| crystal | space group | method | calculated smallest direct gap [eV] |
|---|---|---|---|
| Sr4PBr5 | C2/m | HSE | 2.882 |